DFT results

orthorhombic BaIBr (Pnma) | PBEsol, with HSE06's band energies | ambipolar mobility: 11.1 cm²/(V s)
cubic CoAsS (P213) | PBEsol, with HSE06's band energies | ambipolar mobility: 55 cm²/(V s)
cubic Zn4OS3 (P-43m) | PBEsol, with HSE06's band energies | ambipolar mobility: 59 cm²/(V s)
cubic Cd4OS3 (P-43m) | PBEsol, with HSE06's band energies | ambipolar mobility: 46 cm²/(V s)